Computed values

Calculations on Li$_{\mathrm{Zn}}$ in Au1 Ga2 Sc4 Zn1 (R$\bar{3}$m) (1 in 4) with r2SCAN yield a density of states N(E) averaged over approximately E$_{F}$ ± 0.4 eV of 0.615 states/eV per atom.